Simulation summary

HSE06 hybrid DFT run on theta-aluminum(III) oxide, hafnium-fluorine pair (HfAl–FO), ground-state configuration in each charge state (remark: not checked against measurements) finished: change in formation energy at a hydrostatic volume change of -1.5% (charge -2, Fermi level at the valence band top) = 334 meV, change in formation energy at a hydrostatic volume change of +1.5% (charge -2, Fermi level at the valence band top) = -328 meV, change in formation energy at -2% biaxial strain in the (001) plane (charge -2, Fermi level at the valence band top) = 633 meV, change in formation energy at +2% biaxial strain in the (001) plane (charge -2, Fermi level at the valence band top) = -578 meV, change in formation energy at -1% strain under uniaxial stress along [100] (charge -2, Fermi level at the valence band top) = 129 meV, change in formation energy at +1% strain under uniaxial stress along [100] (charge -2, Fermi level at the valence band top) = -116 meV